## low-density a-InGaZnO4 (ρ = 5.53 g/cm³), O atom (bonded to 1 In and 3 Zn; 3.86 Å from the defect) at an O vacancy holding one H (charge +1; as H on metal; the missing O was bonded to 1 Ga and 3 Zn; nearest metals Ga at 1.9 Å, Zn at 2.1 Å, Zn at 2.7 Å, Zn at 3.3 Å and Zn at 3.4 Å)
LAK on r²SCAN geometries results
remark: such values missed their lab check; a learned potential made the glass; the sign means little, as η is near 1
¹⁷O NMR quadrupolar coupling parameter C_Q: -2.96 MHz

## alpha-quartz SiO2 (space group P3221), copper in an interstitial position, M_tot = 1 μ_B at q = +2, M_tot = 0 μ_B at q = +1, metastable state at q = +1
HSE results
remark: such energies were too low in their lab check
vertical emission energy for radiative capture of an electron by the defect in charge state +2: 5.10 eV
vertical photoionization energy for electron emission from charge state +1: 7.63 eV
photon energy of vertical emission on hole capture at charge +1, if radiative: 0.20 eV
vertical photoionization energy for hole emission from charge state +2: 2.72 eV

## 4H-SiC (space group P63mc), carbon–phosphorus defect pair (C_i–P_Si), 4H, q = +1, S = 1, Si(h) site, approx. Cs symmetry
PBEsol on HSE06 geometries results
sum of C atomic spin populations: 1.58 electrons
sum of P atomic spin populations: 0.09 electrons
sum of Si atomic spin populations: 0.33 electrons

## CH3CH2CH2CH adsorbed on the Si-terminated (112) surface of tetragonal WSi2
RPBE//rev-vdW-DF2 results
remark: the same calculation in rev-vdW-DF2 missed its lab check
formation energy with CH4(g) and H2(g) as reference states: 3.40 eV

## the gas-phase reaction TiCp2(NMe2)2 → TiCp2H(NMe2) + MeN=CH2
PBE0-D3(BJ) results
remark: not checked against measurements
enthalpy of activation, ΔH‡, at T = 298 K for one step: 190.9 kJ mol⁻¹
ΔS^‡ for one step at 298 K, 1 bar: -17 J/(mol K)

## t-HfO2, nitrogen substitutional on oxygen, growth conditions chosen to minimise the dopant's formation energy, chemical potentials of -1.03 eV (N) and -3.99 eV (O) referenced to the elements
r²SCAN with HSE06 band edges results
remark: not checked against measurements
E_form at the VBM (q = +4): -5.82 eV
E_form at the VBM (q = +3): -4.03 eV
E_form at the VBM (q = +2): -2.10 eV
E_form at the VBM (q = +1): -0.09 eV
E_form at the VBM (q = 0): 2.71 eV
E_form at the VBM (q = -1): 4.41 eV

## pristine Ru(0001) slab, band of the Ru-O stretch of O bonded to Mo and Ru (the lower in wavenumber of 2 such; one mode per cell) at the reacting site after the step MoO2Cl2 → MoO2Cl* + Cl*, simulation cell of 1.0 nm²
r²SCAN+rVV10 results
remark: the product may have lower forms
mean length of the bonds involved in the stretch: 2.086 angstrom
axial component of the bond's Cartesian interatomic force constant: 6.5 eV/Å²
weight of the assigned motion in the band: 70 %

## N dangling bond bonded to two Si, close to the interface of Si4O5N2 on (001) Si, 3.7 Å into the amorphous Si4O5N2 from interface 2, total charge 0, reaction: N-H + H′2 → N-H′ + HH′
HISS results
remark: one path at one site in one model; not checked against measurements
barrier for the forward reaction: 3.58 eV
back-reaction barrier, E_b,rev: 3.44 eV
ΔE = E_final − E_initial: 0.14 eV